Calculated properties

## α-hexaboron monoxide
HSE results
theoretical energy gap: 2.82 eV

## MgZrN2 (R-3m)
r²SCAN results
theoretical energy gap: 1.45 eV

## AgSbO3 (C2/m)
r2SCANh results
theoretical energy gap: 1.56 eV
measured: AgSbO3 (phase not stated): band gap = 2.58 eV

## YSbSe4 (Pc)
HSE06+D3 results
theoretical energy gap: 0.92 eV

## ordered Mg0.5Cd0.5O (I4_1/amd)
HSE results
theoretical energy gap: 2.04 eV

## BaCu3O4 (P4/mmm)
r²SCAN results
theoretical energy gap: 0.00 eV

## RbTiF4 (P4/nmm)
r²SCAN results
theoretical energy gap: 1.23 eV

## CrIrSi2 (P21)
r²SCAN results
theoretical energy gap: 0.00 eV

## Y4GaN5 (P1)
r²SCAN results
theoretical energy gap: 1.68 eV

## NaTmZnWO6 (P2_1)
r2SCANh results
remark: 4f levels left out
theoretical energy gap: 4.59 eV

## SrMgIn (Pnma), treated as non-magnetic
r²SCAN results
theoretical energy gap: 0.00 eV

## CrTeI (F-43m)
HSE results
theoretical energy gap: 1.26 eV